Computed values

[DFT (r2SCAN)] ordered Hg0.75Zn0.25Se (Amm2), +1% biaxial strain in the (100) plane: theoretical band gap Eg = 0.00 eV
[DFT (r2SCAN)] Sr4Pd2Au (R-3m), R-3m order with 100% unlike pairs: DOS near EF (about ±0.4 eV) = 0.542 states/eV per atom
[DFT (r2SCAN)] ordered Sn0.5Si0.5O2 (Cc): volume per atom = 16.3 Å³/atom
[EAM (force field)] FeCoNi4 (C2/m) (remark: without LO-TO splitting): highest phonon wavenumber at q = 0 (without LO–TO splitting) = 315 cm⁻¹
[DFT (r2SCAN)] Co3Fe3Cu2 (Cmmm): formation energy per atom = 0.02 eV/atom
[DFT (r2SCAN)] CrNi2Al (Fm-3m): lattice parameter a = 5.773 Å, theoretical density = 6.780 g/cm³, average nearest-neighbour interatomic distance = 2.500 Å
[optB88-vdW] InAlO3 (R3c): hole effective mass (harmonic mean over directions) = 2.692 m_0
[PBEsol+D3(BJ)] BeZn2SeTe2 (P3m1): hole effective mass (harmonic mean over directions) = 0.240 m_0
[DFT (PBEsol)] Li2SiTeO6 (R3): lowest zone-centre optic mode frequency (negative when imaginary) = 207.0 cm⁻¹, mean clamped-ion dielectric constant = 3.476, directionally averaged long-wavelength refractive index = 1.864, optical birefringence (extraordinary minus ordinary) = -0.217
[PET-OMat-S (machine-learned potential)] ordered Sr0.25Ca0.75Ni (P3m1): formation energy per atom = -0.14 eV/atom
[PBEsol+SOC] NbMnPd6 (P4/mmm), at 10 GPa: magnetization M = 0.57 μ_B/atom
[PBEsol+D3] Al3PAs2 (P-3m1): volume per atom = 17.1 Å³/atom
[MACE-MPA-0 (machine-learned potential)] Nb3Co2NiSi3 (P3m1): formation energy per atom = -0.24 eV/atom
[LAK] cubic Laves phase TaCo2: DOS near EF (about ±0.2 eV) = 0.920 states/eV per atom, electron spin polarization in an energy window around EF = -25.12 %, maximum local spin moment = 1.681 Bohr magnetons
[r²SCAN0] BeCd3Se2Te2 (Pmm2): theoretical smallest direct gap = 2.464 eV
[MACE-MPA-0+D3(BJ) (machine-learned potential)] La2Y2O4I3Br (I4mm): compression modulus = 34 GPa
[DFT (r2SCAN)] Ir4Rh4Zn4MgAl3 (P-42m): formation energy per atom = -0.67 eV/atom
[optPBE-vdW] CSe2 (P42/mnm): volume per atom = 32.8 Å³/atom
[DFT (r2SCAN)] VMo2C2 (R-3m): lattice parameter a = 2.971 Å, c = 21.63 Å, theoretical density = 8.041 g/cm³, average nearest-neighbour interatomic distance = 2.095 Å
[rSCAN] Co3Ge2Se2 (R-3m): DOS near EF (about ±0.2 eV) = 0.650 states/eV per atom
[hybrid DFT (HSE06)] BaIrBi2 (Cmcm): DOS near EF (about ±0.2 eV) = 0.355 states/eV per atom
[DFT (PBEsol)] SmB5C (P4mm), +1% biaxial strain in the (001) plane: volume per atom = 9.7 Å³/atom
[DFT (PBEsol)] CoPt6Sn (P4/mmm), +2% biaxial strain in the (001) plane: DOS near EF (about ±0.2 eV) = 1.158 states/eV per atom, electron spin polarization in an energy window around EF = -38.46 %, maximum local spin moment = 2.175 Bohr magnetons, orbital part of the moment on the most strongly magnetic element = 0.054 Bohr magnetons, strain energy Es = 8.637 meV per atom, ⟨σ∥⟩ (tension positive) = 4.393 GPa
[DFT (PBEsol)] Pb3Zn2S2Te3 (Cm) (remark: doubtful): electron band mass = 0.24 m_0